Computed values

Task: estimate the r2SCAN+rVV10 result for alpha-palladium chloride.
Answer: interchain E_b 134 meV/Å

Q: What does r2SCAN+U+rVV10 give for hexagonal ordered WBr1.5Cl1.5 (P-62m)?
A: The interchain E_b is 117 meV/Å and the interchain binding energy without dispersion correction is 21 meV/Å.